First-principles data

r²SCAN predicts that La2SiO4Se (space group Pbcm) (at 300 K) has a cubic anharmonic force as a percentage of the harmonic force at classical thermal displacements of 15, a percentage share of four-phonon interactions in the scattering of heat-conducting phonons of 6 and a 100 × κ_C/(κ_P + κ_C) of 12.
r2SCAN+U gives Co2O4Sr (space group P21/m) (temp. 300 K) a cubic anharmonic force as a percentage of the harmonic force at classical thermal displacements of 13, a percentage share of four-phonon interactions in the scattering of heat-conducting phonons of 3 and a 100 × κ_C/(κ_P + κ_C) of 1.
r2SCAN+rVV10 gives BaGeS4Si (space group P21/m) (temp. 300 K) a cubic anharmonic force as a percentage of the harmonic force at classical thermal displacements of 17, a percentage share of four-phonon interactions in the scattering of heat-conducting phonons of 7 and a 100 × κ_C/(κ_P + κ_C) of 6.
r²SCAN gives Sr3Ga2N4 (space group C2/c) (at 600 K) a cubic anharmonic force as a percentage of the harmonic force at classical thermal displacements of 24, a percentage share of four-phonon interactions in the scattering of heat-conducting phonons of 10 and a 100 × κ_C/(κ_P + κ_C) of 22.
r²SCAN predicts that Cd2Si2As3P (space group C2) (at 600 K) has a cubic anharmonic force as a percentage of the harmonic force at classical thermal displacements of 25, a percentage share of four-phonon interactions in the scattering of heat-conducting phonons of 22 and a 100 × κ_C/(κ_P + κ_C) of 3.
r2SCAN+U predicts that Ba3Fe2O9W (space group P-3m1) (temp. 300 K) has a cubic anharmonic force as a percentage of the harmonic force at classical thermal displacements of 16, a percentage share of four-phonon interactions in the scattering of heat-conducting phonons of 6 and a 100 × κ_C/(κ_P + κ_C) of 10.
r²SCAN predicts that spinel ZnIn2O4 (space group Fd-3m) (at 600 K) has a cubic anharmonic force as a percentage of the harmonic force at classical thermal displacements of 24, a percentage share of four-phonon interactions in the scattering of heat-conducting phonons of 10 and a 100 × κ_C/(κ_P + κ_C) of 6.
r2SCAN+rVV10 predicts that Hf2SSe3 (space group Pmn21) (temp. 300 K) has a cubic anharmonic force as a percentage of the harmonic force at classical thermal displacements of 17, a percentage share of four-phonon interactions in the scattering of heat-conducting phonons of 7 and a 100 × κ_C/(κ_P + κ_C) of 1.
r²SCAN predicts that MnAlCr4S8 (space group F-43m) (at 300 K) has a cubic anharmonic force as a percentage of the harmonic force at classical thermal displacements of 18, a percentage share of four-phonon interactions in the scattering of heat-conducting phonons of 4 and a 100 × κ_C/(κ_P + κ_C) of 2.
r²SCAN gives Cr3Ge (space group Pm-3n) (temp. 300 K) a cubic anharmonic force as a percentage of the harmonic force at classical thermal displacements of 14, a percentage share of four-phonon interactions in the scattering of heat-conducting phonons of 11 and a 100 × κ_C/(κ_P + κ_C) of 2.
r2SCAN+U predicts that CoCO3 (space group R-3c) (at 300 K) has a cubic anharmonic force as a percentage of the harmonic force at classical thermal displacements of 12, a percentage share of four-phonon interactions in the scattering of heat-conducting phonons of 7 and a 100 × κ_C/(κ_P + κ_C) of 3.
r2SCAN+U predicts that CaCoF7Sr (space group Pnma) (temp. 300 K) has a cubic anharmonic force as a percentage of the harmonic force at classical thermal displacements of 21, a percentage share of four-phonon interactions in the scattering of heat-conducting phonons of 25 and a 100 × κ_C/(κ_P + κ_C) of 53.
r²SCAN gives Ba4Nb2WO12 (space group R3m) (at 600 K) a cubic anharmonic force as a percentage of the harmonic force at classical thermal displacements of 22, a percentage share of four-phonon interactions in the scattering of heat-conducting phonons of 17 and a 100 × κ_C/(κ_P + κ_C) of 51.
r2SCAN+rVV10 gives PdSe2 (palladium diselenide) (space group P21/c) (temp. 300 K) a cubic anharmonic force as a percentage of the harmonic force at classical thermal displacements of 17, a percentage share of four-phonon interactions in the scattering of heat-conducting phonons of 13 and a 100 × κ_C/(κ_P + κ_C) of 1.
r²SCAN predicts that AuGaHf (space group F-43m) (temp. 300 K) has a cubic anharmonic force as a percentage of the harmonic force at classical thermal displacements of 14, a percentage share of four-phonon interactions in the scattering of heat-conducting phonons of 5 and a 100 × κ_C/(κ_P + κ_C) of 1.
r²SCAN predicts that CaS7Y4 (space group Cm) (temp. 300 K) has a cubic anharmonic force as a percentage of the harmonic force at classical thermal displacements of 18, a percentage share of four-phonon interactions in the scattering of heat-conducting phonons of 13 and a 100 × κ_C/(κ_P + κ_C) of 21.
r²SCAN predicts that ZnTiN2 (zinc titanium nitride) (space group I-42d) (temp. 600 K) has a cubic anharmonic force as a percentage of the harmonic force at classical thermal displacements of 23, a percentage share of four-phonon interactions in the scattering of heat-conducting phonons of 9 and a 100 × κ_C/(κ_P + κ_C) of 2.
r²SCAN predicts that Al5Rh2 (space group P63/mmc) (temp. 300 K) has a cubic anharmonic force as a percentage of the harmonic force at classical thermal displacements of 15, a percentage share of four-phonon interactions in the scattering of heat-conducting phonons of 5 and a 100 × κ_C/(κ_P + κ_C) of 6.
r²SCAN predicts that beta-MoB (space group Cmcm) (at 300 K) has a cubic anharmonic force as a percentage of the harmonic force at classical thermal displacements of 12, a percentage share of four-phonon interactions in the scattering of heat-conducting phonons of 2 and a 100 × κ_C/(κ_P + κ_C) of 0.00.
r²SCAN predicts that B2K2O6Zr (space group R-3m) (temp. 300 K) has a cubic anharmonic force as a percentage of the harmonic force at classical thermal displacements of 15, a percentage share of four-phonon interactions in the scattering of heat-conducting phonons of 26 and a 100 × κ_C/(κ_P + κ_C) of 10.
r2SCAN+rVV10 predicts that AlGaTe4Zn (space group I-4) (temp. 600 K) has a cubic anharmonic force as a percentage of the harmonic force at classical thermal displacements of 26, a percentage share of four-phonon interactions in the scattering of heat-conducting phonons of 14 and a 100 × κ_C/(κ_P + κ_C) of 2.
r2SCAN+U predicts that AgF6InNi (space group P-31c) (temp. 300 K) has a cubic anharmonic force as a percentage of the harmonic force at classical thermal displacements of 23, a percentage share of four-phonon interactions in the scattering of heat-conducting phonons of 16 and a 100 × κ_C/(κ_P + κ_C) of 22.
r²SCAN predicts that HgHo2O4 (space group C2/m) (temp. 600 K) has a cubic anharmonic force as a percentage of the harmonic force at classical thermal displacements of 22, a percentage share of four-phonon interactions in the scattering of heat-conducting phonons of 14 and a 100 × κ_C/(κ_P + κ_C) of 17.
r2SCAN+U predicts that Fe2NiO8P2 (space group P21/c) (temp. 600 K) has a cubic anharmonic force as a percentage of the harmonic force at classical thermal displacements of 19, a percentage share of four-phonon interactions in the scattering of heat-conducting phonons of 12 and a 100 × κ_C/(κ_P + κ_C) of 18.